Calculations on hexagonal GeNbRu (P-6m2) with DFT (r2SCAN) yield a lattice constant a of 4.269 angstrom, a c-axis length of 2.918 angstrom, a density ρ of 9.612 g/cm3, an average nearest-neighbour interatomic distance of 2.598 angstrom and a separation of the closest pair of atoms of 2.465 angstrom.

With DFT (r2SCAN), we obtain for the (110) surface of NH4At (P-43m) (12.3 Å film) a calculated minimum direct band gap of 2.866 eV.

Calculations on the (110) surface plane of tetragonal GeTe$_{2}$ (germanium ditelluride) (I-42d) (12.4 Å thin film) with DFT-PBEsol yield an IP of 4.96 eV.

Calculations on tetragonal AsIr$_{4}$La$_{2}$P$_{3}$ (P-4m2) with AM05 yield a density of states within about 0.4 eV of the Fermi energy of 0.486 states/eV per atom.